Calculated properties

| Formula | Symmetry | Case | Functional | Result |
|---|---|---|---|---|
| ordered Hf₀.₅Zr₀.₅O₂ | #7 | aluminum-on-hafnium substitution complexed with a nitrogen-on-oxygen substitution (Al_Hf–N_O), ferroelectric orthorhombic phase with alternating (001) planes of Hf and Zr, q = +3, S = 1/2, at the O site neighboring 2 Hf and 1 Zr at 2.11 Å on average, near-C1 symmetry | DD-PBE0 on HSE06 geometries | N↑ − N↓ summed over all Al atoms 0.02 electrons; N↑ − N↓ summed over all Hf atoms 0.00 electrons; N↑ − N↓ summed over all N atoms 0.57 electrons; N↑ − N↓ summed over all O atoms 0.39 electrons; N↑ − N↓ summed over all Zr atoms 0.02 electrons |
| w-aluminum nitride | - | calcium-on-aluminum substitution complexed with a germanium-on-aluminum substitution (Ca_Al–Ge_Al), +1 charge state, S = 1/2, symmetry close to C1 | r²SCAN on HSE06 geometries | N↑ − N↓ summed over all Al atoms -0.01 electrons; N↑ − N↓ summed over all Ca atoms 0.05 electrons; N↑ − N↓ summed over all Ge atoms 0.00 electrons; N↑ − N↓ summed over all N atoms 0.96 electrons |
| alpha-aluminum oxide | #167 | cadmium-on-aluminum substitution (Cd_Al), 0 charge state, S = 1/2, symmetry close to C1 | r²SCAN on HSE06 geometries | N↑ − N↓ summed over all Al atoms -0.01 electrons; N↑ − N↓ summed over all Cd atoms 0.13 electrons; N↑ − N↓ summed over all O atoms 0.88 electrons |
| 3C-silicon carbide | - | aluminum-on-silicon substitution complexed with a boron-on-carbon substitution (Al_Si–B_C), 3C host, spin-1/2 center in the -1 charge state, symmetry close to C_3v | DD-PBE0 on HSE06 geometries | N↑ − N↓ summed over all Al atoms 0.14 electrons; N↑ − N↓ summed over all B atoms 0.46 electrons; N↑ − N↓ summed over all C atoms 0.31 electrons; N↑ − N↓ summed over all Si atoms 0.09 electrons |
| monoclinic gallium(III) oxide | - | aluminum-on-gallium substitution complexed with a zinc-on-gallium substitution (Al_Ga–Zn_Ga), 0 charge state, spin-1/2, at Ga sites with 4 and 6 O neighbors at average distances of 1.84 and 2.00 Å respectively, near-C1 symmetry | HSE06 | N↑ − N↓ summed over all Al atoms -0.01 electrons; N↑ − N↓ summed over all Ga atoms -0.02 electrons; N↑ − N↓ summed over all O atoms 1.02 electrons; N↑ − N↓ summed over all Zn atoms 0.00 electrons |
| wurtzite zinc oxide | #186 | aluminum-on-zinc substitution complexed with a copper-on-zinc substitution (Al_Zn–Cu_Zn), +1 charge state, S = 1/2, symmetry close to Cs | r²SCAN on HSE06 geometries | N↑ − N↓ summed over all Al atoms 0.00 electrons; N↑ − N↓ summed over all Cu atoms 0.68 electrons; N↑ − N↓ summed over all O atoms 0.30 electrons; N↑ − N↓ summed over all Zn atoms 0.02 electrons |
| cubic Y2O3 | Ia-3 | Al on Y's site next to Hf on Y's site, charge 0, spin 1/2, on the Y site with 6 O at a mean 2.28 Å and the Y site with 6 O at a mean 2.28 Å, about C1 symmetry | PBEsol on HSE06 geometries | N↑ − N↓ summed over all Al atoms 0.01 electrons; N↑ − N↓ summed over all Hf atoms 0.00 electrons; N↑ − N↓ summed over all O atoms 0.39 electrons; N↑ − N↓ summed over all Y atoms 0.60 electrons |
| rutile SnO2 | P42/mnm | Al on Sn's site next to Ga on Sn's site, charge -1, spin 1/2, about Cs symmetry | PBEsol on HSE06 geometries | N↑ − N↓ summed over all Al atoms -0.01 electrons; N↑ − N↓ summed over all Ga atoms -0.01 electrons; N↑ − N↓ summed over all O atoms 1.03 electrons; N↑ − N↓ summed over all Sn atoms -0.02 electrons |